FeMg2O6Ru (space group R3), R3 order with 54% unlike pairs | HSE (remark: doubtful: it includes the strain energy of another functional's geometry) | energy per atom referenced to the R3-ordered phase with 100% unlike pairs: -155.2 meV atom⁻¹
Cl6In2KY (space group R3), R3 order with 40% unlike pairs | GGA-PBEsol (remark: doubtful: a label or description may not fit the structure that was computed) | energy per atom referenced to the R3-ordered phase with 100% unlike pairs: 4.905 meV atom⁻¹